Computed values

| Formula | Space group | Theory | Remark | Alloy formation enthalpy from the C2/m parent compounds SrW₂S₆ and SrMo₂S₆ [meV/atom] |
|---|---|---|---|---|
| SrMoWS₆ | C2 | r2SCAN0 | doubtful: it includes the strain energy of another functional's geometry | -2.395 |